Calculated properties

crystal & space group & case & method & remark & result \\
\hline
TaTiC2 & P4/mmm & - & r²SCAN-L & - & atomic volume 10.7 Å3/atom \\
RbHS & I4/m & - & r²SCAN+D3(BJ) & without LO-TO splitting & top zone-centre optical mode 2489 cm⁻¹ \\
NiSbTe & P3m1 & - & LDA & - & computed Eg 0.00 eV \\
MnP-type PdGe & - & - & HSE12s & - & electronic DOS in a window of about ±0.4 eV centered on the Fermi energy 0.261 states/eV per atom; maximum zone-centre vibrational frequency of the computational cell 241.4 cm⁻¹ \\
Pd4Ni & I4/mmm & +2% uniaxial strain parallel to [110] & MACE-MPA-0 (machine-learned potential) & without LO-TO splitting & top zone-centre optical mode 219 cm⁻¹ \\
AlInNb2O8 & P2 & - & HISS & - & hole conductivity effective mass (directional harmonic mean) 1.793 mₑ; Hill shear modulus 85.60 GPa; VRH Young's modulus 227.6 GPa; maximum zone-centre vibrational frequency of the computational cell 867.3 cm⁻¹; mixing enthalpy with respect to P2/c InNbO4 and P2/c AlNbO4 32.12 meV atom⁻¹; isotropic Poisson ratio (VRH) 0.329 \\
NbRuBi & F-43m & - & PET-MAD-S 1.6 (machine-learned potential) & - & minimum optical phonon frequency ω_min at the Γ point (imaginary modes negative) 168.5 cm⁻¹; orientation-averaged phonon thermal conductivity at 300 K 11.62 W m-1 K-1; average lattice thermal conductivity of the isotopically pure crystal at 300 K 11.74 W m-1 K-1 \\
Ag2LiAsTe4 & I-4 & - & r²SCAN & - & formation enthalpy -0.19 eV per atom \\
Pt3AuAl8 & Pm-3m & - & rev-vdW-DF2 & - & electronic DOS in a window of about ±0.4 eV centered on the Fermi energy 0.373 states/eV per atom \\
Sr2BeSb2 & Cmc21 & - & GGA-PBEsol & without LO-TO splitting & top zone-centre optical mode 481 cm⁻¹ \\
CaCdGe & P4/nmm & - & PET-OMat-S (machine-learned potential) & - & Hill shear modulus 26.80 GPa; VRH Young's modulus 67.37 GPa; elastic stiffness coefficient c11 83.80 GPa; elastic stiffness coefficient c12 22.66 GPa; elastic stiffness coefficient c13 29.24 GPa; elastic stiffness coefficient c33 85.98 GPa \\
Ti3S2Se3Te & P3m1 & +5.4% shear strain between [11-20] and [1-100] & r²SCAN+rVV10 & - & electronic DOS in a window of about ±0.2 eV centered on the Fermi energy 0.302 states/eV per atom; energy difference ΔE with respect to the unstrained lattice 9.558 meV atom⁻¹; shear component of the stress tensor 2.440 GPa \\
SrCaIr2Fe2Ge4 & C222 & - & r²SCAN+rVV10 & - & atomic volume 18.0 Å3/atom \\
beta-Ti3Au & - & - & PET-MAD-S 1.6 (machine-learned potential) & - & formation enthalpy -0.39 eV per atom \\
AuSn & P2/m & - & GGA-PBEsol & - & mean bond length between the Au site and its 12 nearest neighbours 3.154 Å \\
SrRhFeB2 & I-4m2 & - & GGA-PBEsol & - & elastic stiffness coefficient c33 134.2 GPa; elastic stiffness coefficient c44 31.35 GPa; isotropic Poisson ratio (VRH) 0.252; aggregate compressional wave velocity VP 5.191 km/s; aggregate shear-wave velocity VS 2.987 km/s; Debye temperature from elastic constants 401.6 K \\
BaAgZnAl2 & Imm2 & - & PET-MAD-S 1.6 (machine-learned potential) & - & atomic volume 23.2 Å3/atom \\
TiRuNiAl & F-43m & - & GGA-PBEsol & - & minimum optical phonon frequency ω_min at the Γ point (imaginary modes negative) 196.7 cm⁻¹ \\
K2HgTe & Fm-3m & - & PBEsol on HSE06 bands+SOC & - & mean mobility of electrons over crystal directions at 300 K 53.34 cm²/(V s) \\
FrNa3I4 & Cmmm & - & r²SCAN & without LO-TO splitting & top zone-centre optical mode 148 cm⁻¹ \\
ZnIn4N4S & R3m & - & GGA-PBEsol & - & atomic volume 16.1 Å3/atom \\
NbTiGe2 & P2/m & - & GAM & - & atomic volume 15.9 Å3/atom \\
CdSnSe2 & P4/mmm & - & LDA (VWN) & - & computed Eg 0.00 eV \\
Ti4InMgC2 & P-6m2 & - & GGA-PBEsol & - & bulk modulus 118 GPa \\